Computed values

| formula | case | theory | remark | electric quadrupole coupling constant C_Q of the ²H nucleus [MHz] | ηQ |
|---|---|---|---|---|---|
| amorphous InGaZnO4 | H atom (neighbours Ga at 1.59 Å (which has 3 O), Ga at 1.82 Å (4 O); nearest O at 2.44 and 2.50 Å; H at 2.21 Å) at an O vacancy holding two H (charge 0; as two H on metals; the missing O was bonded to 1 In and 2 Ga; nearest metals Ga at 2.0 Å, Ga at 2.0 Å, In at 2.4 Å, Zn at 2.9 Å and Zn at 3.0 Å) | LAK on r2SCAN geometries | such values missed their lab check, which had only other elements; a learned potential made the glass | 0.094 | 0.13 |